DFT results

crystal  symmetry  theory  result
La2Pd8P  Amm2  r²SCAN  unscreened Drude plasma energy 2.94 eV; unscreened plasma energy (minimum over polarisation directions) 2.14 eV; LSPR quality factor −ε′/ε″ (λ = 633 nm) 0.07; solar absorptivity of the opaque material 42 %; luminous transmittance T_lum for a 10 nm thin film 21 %; width of the hyperbolic region 0.00 eV
Mn2Pt9Zn  P4/mmm  r²SCAN  absolute local spin moment on Mn including SOC 4.03 μB; total spin moment (SOC included) 8.54 μB per formula unit
MgAl2O4  Cm  r²SCAN  density of states effective mass for electrons 0.42 m0; N_C (300 K) 6.9e+18 cm⁻³; energy difference between the first and second conduction bands 0.44 eV; effective mass of a hole (m*_h) 5.8 m0; hole DOS effective mass 5.9 m0; N_v at 300 K 3.6e+20 cm⁻³
delafossite AgCoO2  R-3m  HSE  calculated band-gap energy 2.74 eV